Calculated properties

Crystal & Space group & Method & Result \\
\hline
Li2MnN2 & Ibam & r²SCAN linear response & linear-response magnon bandwidth W 526 meV; paramagnetic Curie temperature θ_p from linear-response theory -2089 K; linear-response magnon speed 200.1 km/s \\
YAcNi₂O₅ & P4/mmm & r²SCAN linear response & linear-response magnon bandwidth W 223 meV; paramagnetic Curie temperature θ_p from linear-response theory -746 K; linear-response magnon speed 83.2 km/s \\
zircon-type PrCrO₄ & - & r²SCAN linear response & linear-response magnon bandwidth W 22 meV; paramagnetic Curie temperature θ_p from linear-response theory -47 K; linear-response magnon speed 9.7 km/s \\
Rb₂NiPdF₆ & P4/mmm & r²SCAN linear response & linear-response magnon bandwidth W 335 meV; paramagnetic Curie temperature θ_p from linear-response theory -626 K; linear-response magnon speed 68.8 km/s \\
BaLaFeO4 & I4mm & r²SCAN linear response & linear-response magnon bandwidth W 88 meV; paramagnetic Curie temperature θ_p from linear-response theory -707 K; linear-response magnon speed 37.5 km/s \\
K₅Co₂Fe₃O₁₀ & I-42d & r²SCAN linear response & linear-response magnon bandwidth W 193 meV; paramagnetic Curie temperature θ_p from linear-response theory -1234 K; linear-response magnon speed 50.5 km/s \\
Fe₂Se₃ & C2/m & r²SCAN linear response & linear-response magnon bandwidth W 296 meV; paramagnetic Curie temperature θ_p from linear-response theory -1317 K; linear-response magnon speed 95.4 km/s; Néel temperature in the mean-field approximation (linear response) 1852 K \\
infinite-layer SrFeO₂ & - & r²SCAN linear response & linear-response magnon bandwidth W 87 meV; paramagnetic Curie temperature θ_p from linear-response theory -504 K; linear-response magnon speed 33.4 km/s \\
infinite-layer CaCuO₂ & - & r²SCAN linear response & linear-response magnon bandwidth W 597 meV; paramagnetic Curie temperature θ_p from linear-response theory -364 K \\
TlFeO2 & Ima2 & r²SCAN linear response & linear-response magnon bandwidth W 168 meV; paramagnetic Curie temperature θ_p from linear-response theory -1402 K; linear-response magnon speed 53.3 km/s \\
CuCo4O5 & C2/m & r²SCAN linear response & linear-response magnon bandwidth W 298 meV \\
Sr3Re2O7 & I4/mmm & r²SCAN linear response & linear-response magnon bandwidth W 329 meV; paramagnetic Curie temperature θ_p from linear-response theory -1128 K; linear-response magnon speed 130.6 km/s \\
Sr₃Fe₂SiO₈ & Pmc2₁ & r²SCAN linear response & linear-response magnon bandwidth W 136 meV; paramagnetic Curie temperature θ_p from linear-response theory -1226 K; linear-response magnon speed 49.5 km/s \\
CsZnFeTe₃ & Pmm2 & r²SCAN linear response & linear-response magnon bandwidth W 140 meV; paramagnetic Curie temperature θ_p from linear-response theory -973 K; linear-response magnon speed 69.5 km/s \\
LiFeSe₂ & I-42d & r²SCAN linear response & linear-response magnon bandwidth W 158 meV; paramagnetic Curie temperature θ_p from linear-response theory -1177 K; linear-response magnon speed 64.8 km/s \\
RbFeBeAs₂ & P4₂/mmc & r²SCAN linear response & linear-response magnon bandwidth W 206 meV; paramagnetic Curie temperature θ_p from linear-response theory -1216 K; linear-response magnon speed 86.3 km/s \\